Simulation summary

* intermetallic Ba₆NiZnSn (Immm): DFT-r2SCAN ΔE_f -0.22 eV/atom
* Ba₃C₃MnN₃ (P6₃/m): DFT-PBE crystal density 4.27 g/cc, ΔE vs. competing phases 21 meV/atom, cohesive energy 5.39 eV/atom, density of states at the Fermi energy 0.18 per eV per atom